## V2CSi in R-3m
LDA results
remark: doubtful: it includes the strain energy of another functional's geometry
heat of formation: -0.49 eV/atom